First-principles data

crystal, space group, case, theory, theoretical energy band gap [eV]
CuCoS2, "P63/mmc, #194", -, HSE06 hybrid DFT, 1.23
LuCoF5, "C2/c, #15", -, DFT (PBEsol), 0.26
PdNi2, "C2/m, #12", -, PBEsol+DMFT, 0.00
GeI3, "R-3, #148", "(10-10) biaxial strain, ε∥ = +3%, ε⊥ = 0", HSE06+D3, 2.97
SnGe4Si7, "P3m1, #156", (0001) in-plane biaxial strain of +1.5%, GFN1-xTB (tight binding), 0.16
HfWZr2Si4, "Pmm2, #25", -, DFT (PBEsol), 0.00
C6H10Br2HgN2S4, "P-1, #2", -, r2SCAN meta-GGA, 3.24
Fe2Al9, "P21/c, #14", -, MN12-SX, 0.00
Ca2HfNb3Ir4, "C222, #21", pressure: 4 GPa, DFT-LDA, 0.00
CuAlTiSe4, "I-4, #82", -, HSE06 hybrid DFT, 1.94
Na2Ba2UO2S4, "P-1, #2", "+3.6% uniaxial deformation along [001], cell otherwise fixed", HSE06 hybrid DFT, 2.68
Tl2SrZn2S4, "C2/m, #12", -, HSE06 hybrid DFT, 2.70
NbMoS4, "R3m, #160", -, HISS, 0.00
CoNiCuAl2, "P3m1, #156", pressure: 3 GPa, TM, 0.00
HfZrTiSnS8, "P2/m, #10", -, DFT-LDA, 0.00
LaCo2Ga, P63/mmc, on the lattice of LaPd2Ga, r2SCAN meta-GGA, 0.00